Computed values

| compound | symmetry | functional | result |
|---|---|---|---|
| Co5(TeO3)4Cl2 | C2/c | r2SCAN+U+rVV10 shifted to the HSE06 gap | long-wavelength refractive index 2.05; optical permittivity ε_opt 4.22; refractive index at 589 nm 2.11; long-wavelength birefringence 0.110; birefringence value (Δn) at λ = 589 nm 0.128; Abbe number V_d 24 |
| Cu₂SiTe₃ | Cc | r2SCAN+rVV10 shifted to the HSE06 gap | long-wavelength refractive index 3.55; optical permittivity ε_opt 12.6; refractive index at 589 nm 3.31; long-wavelength birefringence 0.243; birefringence value (Δn) at λ = 589 nm 0.756; direct absorption edge (α = 1 μm⁻¹) 1.06 eV |
| Na₂Ca₃PuO₆ | C2/m | r2SCAN shifted to the HSE06 gap | long-wavelength refractive index 1.82; optical permittivity ε_opt 3.30; refractive index at 589 nm 1.84; long-wavelength birefringence 0.071; birefringence value (Δn) at λ = 589 nm 0.080; Abbe number V_d 41 |
| ZrMo₂O₈ (zirconium molybdate) | P3̄m1 | r2SCAN shifted to the HSE06 gap | long-wavelength refractive index 1.97; optical permittivity ε_opt 3.89; refractive index at 589 nm 2.03; long-wavelength birefringence 0.053; birefringence value (Δn) at λ = 589 nm 0.055; Abbe number V_d 24 |
| Cs₂TiF₇ | C2/c | r2SCAN shifted to the HSE06 gap | long-wavelength refractive index 1.75; optical permittivity ε_opt 3.07; refractive index at 589 nm 2.64; long-wavelength birefringence 0.413; birefringence value (Δn) at λ = 589 nm 2.325; direct absorption edge (α = 1 μm⁻¹) 2.01 eV |
| KLiU₂S₄ | Cmcm | r2SCAN shifted to the HSE06 gap | long-wavelength refractive index 3.05; optical permittivity ε_opt 9.28; refractive index at 589 nm 1.80; long-wavelength birefringence 0.592; birefringence value (Δn) at λ = 589 nm 0.799; direct absorption edge (α = 1 μm⁻¹) 0.68 eV |
| RbKCuCl4 | P21/m | r2SCAN+rVV10 shifted to the HSE06 gap | long-wavelength refractive index 1.73; optical permittivity ε_opt 2.98; refractive index at 589 nm 1.84; long-wavelength birefringence 0.172; birefringence value (Δn) at λ = 589 nm 0.303; direct absorption edge (α = 1 μm⁻¹) 2.46 eV |
| CsBaNbS4 | P21/m | r2SCAN+rVV10 shifted to the HSE06 gap | long-wavelength refractive index 2.17; optical permittivity ε_opt 4.72; refractive index at 589 nm 2.30; long-wavelength birefringence 0.072; birefringence value (Δn) at λ = 589 nm 0.092; Abbe number V_d 12 |